At the HSE06 level, Se$_3$Sn$_2$ [Pnma] shows a computed minimum direct energy gap of 1.016 eV.

According to r2SCAN, AuCuGe$_2$La [I$\bar{4}$m2] has a volume per atom of 20 A^3/atom.

According to PBEsol, a neutral Co vacancy defect (Vac$_\text{Co}$) (next to 10 Co and 2 Pt) in Co$_8$Pt [I4/mmm] (27-atom simulation cell, Co-rich chemical potentials) has a formation enthalpy of 1.8 eV.

At the HSE06 level, a (100) slab of AuCu$_2$Zn (about 8 Å thick, with mercury in place of the outermost gold) shows a computed electronic band gap of 0.0 eV.

At the PET-MAD-S 1.6 (machine-learned potential) level, AgCuGe$_2$P$_2$S$_2$ [Pm] shows an E$_{mix}$ (ref. CuGePS and AgGePS, both R3m) of 19.68 meV per atom.

At the r2SCAN+D3(BJ)-ATM level, a Pt-for-Ag substitution (Pt$_\text{Ag}$) (site 4 of 4) in Ag$_4$Ge$_2$HgS$_7$ [Cc] (substituted fraction x = 1/8) (remark: doubtful: it includes the strain energy of another functional's geometry) shows an energy of substitution of 1.4 eV.

At the PET-MAD-S 1.6 (machine-learned potential) level, CuLa$_3$(100) [Imm2] (7.2 Å thick) shows a γ$_{surf}$ of 0.9 J/m².

At the HSEsol level, Au$_3$Ba$_2$GeSn$_4$ [P$\bar{4}$m2] shows a N(E) within ~0.4 eV of E$_F$ of 0.325 states/eV per atom.

At the r2SCAN level, a neutral Mg vacancy defect (Vac$_\text{Mg}$) in Ga$_3$Mg$_2$Ru [R$\bar{3}$m] (24-atom supercell, referenced to the pure elements) shows a formation enthalpy of 1.3 eV.

According to HSE06, NaFr2AsBr6(110) surface [Fm-3m] (7.8 Å film) has a CBM depth below vacuum of 2.9 eV.

According to PET-OMat-S (machine-learned potential), FeHf$_2$PtSb$_2$ [I$\bar{4}$2d] has a volume per atom of 20 A^3/atom.

At the HSE06 level, a neutral S vacancy defect (Vac$_\text{S}$) in C$_2$GaSTi$_4$ [P$\bar{6}$m2] (supercell of 32 atoms) shows a N(E) within ~0.4 eV of E$_F$ of 0.263 states/eV per atom.